Calculated properties

We ran PBEsol on HSE06 geometries on the V_Ga–V_N complex in wurtzite gallium nitride (P63mc) (charge +3, spin 3/2, about Cs symmetry, nucleus: Ga with 4 N at 1.93 to 1.94 Å, 1.94 Å from the atom with the most spin, mean of 2 alike, the higher in isotropic coupling's size of 2 such) (remark: a state with opposed spins is lower; the ground state is unsure; the isotropic part lacks core polarization) and found that its A_iso(⁶⁹Ga) is -30.9 MHz and its dipolar hyperfine coupling T(⁶⁹Ga) (A∥ = A_iso + 2T) is -0.76 MHz.